Calculated properties

| crystal | symmetry | system | theory | remark | result |
|---|---|---|---|---|---|
| CuAg4Au3Al | Cm | - | PET-OMat-S (machine-learned potential) | - | bulk elastic modulus 106 GPa |
| (10-10)-oriented hexagonal francium manganese bromide FrMnBr3 surface | P63/mmc | film 6.6 angstroms in thickness | PBEsol | not the ground state | IP 4.38 eV |